Relaxed structures from a DFT study of these cases:
- a Si dangling bond (backed by three O) with added SH near the interface of SiO2 on Si0.75Ge0.25(001) strained to Si
- a Si dangling bond (backed by three O) near the interface of SiO2 on Si0.75Ge0.25(001) strained to Si

They can include metastable forms and reference structures, such as a clean host or a free molecule. Learned potentials proposed many of the starting structures, and made any amorphous part.

A periodic cell (Ge20H6O69SSi113), relaxed in HSE06:
209
Lattice="10.8886 0 0 0 10.8886 0 0.5327 0.1803 30.2467" pbc="T T T"
O 2.831 8.203 0.168
O 8.334 2.729 0.267
Si 1.671 7.112 0.609
Si 3.951 9.325 0.64
Si 1.31 1.291 0.718
Si 4.426 4.141 0.653
Si 9.182 9.125 0.748
Si 7.258 1.583 0.769
Si 9.455 3.791 0.849
Si 7.485 7.397 0.776
Si 2.829 5.43 1.858
Si 5.601 8.212 1.947
Si 2.837 0.04 1.983
Si 8.341 5.538 1.983
Si 0.116 8.215 1.982
Si 5.698 2.785 2.065
Si 8.306 10.863 2.091
Si 0.058 2.608 2.18
Si 4.228 1.414 3.327
Si 1.516 4.074 3.317
Si 4.221 6.788 3.265
Si 7.017 4.162 3.407
Si 9.718 6.818 3.385
Si 1.488 9.56 3.358
Si 6.872 9.56 3.405
Si 9.622 1.286 3.522
Si 2.889 2.768 4.711
Ge 5.546 5.455 4.748
Si 2.888 8.179 4.66
Si 8.311 8.197 4.711
Ge 5.524 0.031 4.786
Si 8.326 2.765 4.783
Ge 0.157 5.415 4.761
Ge 0.134 10.829 4.844
Ge 1.552 6.838 6.131
Ge 6.958 6.849 6.146
Si 4.17 9.509 6.141
Ge 1.532 1.404 6.152
Ge 6.943 1.417 6.177
Si 4.202 4.085 6.158
Si 9.677 4.066 6.181
Si 9.62 9.483 6.193
Si 5.558 2.763 7.548
Si 8.316 5.434 7.519
Si 2.882 5.45 7.542
Si 5.554 8.202 7.528
Si 11.015 8.157 7.528
Si 2.857 10.878 7.529
Si 8.303 10.891 7.546
Si 0.137 2.732 7.559
Si 4.195 1.386 8.867
Si 9.647 1.376 8.914
Si 1.525 4.074 8.892
Si 6.96 4.087 8.895
Si 4.214 6.838 8.907
Si 9.661 6.796 8.877
Si 1.489 9.517 8.881
Si 6.927 9.54 8.892
Si 8.304 8.165 10.213
Si 2.892 2.742 10.264
Si 8.307 2.749 10.288
Ge 5.582 5.443 10.283
Ge 11.012 5.408 10.268
Si 2.856 8.204 10.271
Ge 5.533 10.914 10.266
Ge 11.004 10.861 10.288
Si 9.603 9.473 11.637
Ge 1.542 1.372 11.671
Ge 6.898 1.419 11.703
Si 4.225 4.071 11.685
Si 9.661 4.066 11.697
Ge 1.52 6.796 11.674
Ge 6.984 6.835 11.691
Si 4.169 9.57 11.677
Si 11.044 2.719 13.035
Si 10.938 8.109 13.006
Si 5.557 8.237 12.988
Si 8.233 10.819 12.979
Si 2.919 5.431 13.062
Si 8.339 5.432 13.087
Si 2.863 10.904 13.129
Si 5.537 2.786 13.154
Si 9.618 1.286 14.237
Si 1.424 9.435 14.312
Si 1.558 4.054 14.394
Si 4.271 6.887 14.363
Si 6.883 9.524 14.417
Si 6.979 4.136 14.49
Si 9.644 6.802 14.49
Si 4.184 1.423 14.55
Si 10.894 10.749 15.583
Si 8.38 2.648 15.675
Si 2.808 8.158 15.692
Ge 11.092 5.408 15.796
Ge 5.771 5.739 15.833
Si 8.257 8.207 15.8
Si 3.015 2.969 15.937
Ge 5.585 10.92 15.884
O 1.054 0.872 16.328
Si 10.072 3.617 16.96
Si 7.305 1.166 17.129
Si 4.202 4.599 17.068
Si 1.811 6.572 17.109
Si 3.964 9.619 17.074
Si 9.407 9.746 17.078
O 2.307 2.624 17.431
Si 0.802 2.007 17.453
Ge 6.929 7.17 17.507
O 3.022 5.603 17.63
O 8.369 10.906 17.625
H 3.034 10.545 17.775
O 5.02 3.985 18.333
H 9.614 4.005 18.305
O 6.81 2.028 18.42
O 1.089 7.208 18.42
O 9.987 8.958 18.395
Si 5.323 8.567 18.603
O 11.209 1.243 18.793
Si 6.311 3.406 19.101
O 7.533 4.478 19.176
O 9.582 6.423 19.198
Si 10.626 7.674 19.159
Si 8.006 6.027 19.399
O 5.929 9.839 19.463
O 4.698 7.545 19.731
Si 10.909 1.234 20.374
O 5.816 3.083 20.586
O 11.044 8.149 20.646
O 9.318 1.159 20.721
O 4.642 0.764 21.027
O 0.639 2.591 20.956
O 7.757 6.335 20.989
Si 5.633 10.384 20.964
O 0.695 10.776 20.988
O 3.236 2.935 21.24
Si 4.53 7.654 21.341
Si 4.7 2.321 21.46
Si 10.931 9.433 21.619
O 7.033 10.862 21.585
O 1.584 4.94 21.654
O 3.011 7.25 21.712
Si 8.586 0.235 21.846
Si 1.777 3.325 21.82
O 4.923 9.168 21.775
O 9.352 9.702 21.868
O 5.487 6.629 22.125
Si 6.98 6.099 22.398
Si 2.32 6.06 22.556
O 6.969 4.538 22.844
O 5.198 2.521 22.987
O 0.774 9.146 23.024
O 8.741 0.953 23.276
O 1.556 2.804 23.332
O 3.467 5.25 23.356
O 7.579 6.949 23.64
O 1.326 6.673 23.66
Si 6.192 3.492 23.816
H 1.983 3.259 24.064
Si 0.594 8.015 24.164
O 9.934 7.686 24.329
Si 8.101 1.221 24.724
O 7.205 2.563 24.656
H 1.907 0.485 24.881
O 5.334 4.351 24.887
Si 3.925 5.123 24.887
Si 8.532 7.215 24.918
O 7.211 10.819 25.167
S 3.046 10.899 25.416
O 4.069 6.583 25.547
O 2.753 4.225 25.563
O 1.155 8.503 25.583
O 9.335 1.486 25.733
O 8.72 5.836 25.757
O 7.986 8.393 25.898
O 5.474 8.829 25.964
Si 6.905 9.574 26.164
O 0.747 2.743 26.414
Si 4.537 7.684 26.634
Si 2.066 9.414 26.559
Si 10.145 2.276 26.878
Si 2.028 3.613 26.87
O 9.333 3.64 27.231
Si 8.952 5.221 27.235
O 3.224 8.456 27.196
O 3.096 2.689 27.64
O 5.287 4.182 27.669
O 1.103 10.026 27.707
O 6.924 10.214 27.659
O 1.608 4.848 27.809
O 5.345 6.861 27.782
O 5.358 1.477 27.995
O 10.156 6.056 27.954
O 10.334 1.213 28.091
O 7.577 5.417 28.053
Si 4.566 2.855 28.276
Si 5.999 5.484 28.341
Si 6.153 0.265 28.731
Si 0.566 5.571 28.801
Si 11.053 10.806 28.769
O 9.979 9.771 29.418
O 1.372 6.766 29.531
H 7.738 7.329 29.591
O 5.118 10.22 29.556
O 7.221 0.97 29.708
O 4.447 3.15 29.863
O 10.923 4.488 29.865
O 5.765 5.403 29.947
O 1.026 0.395 30.042
H 2.41 2.456 30.046
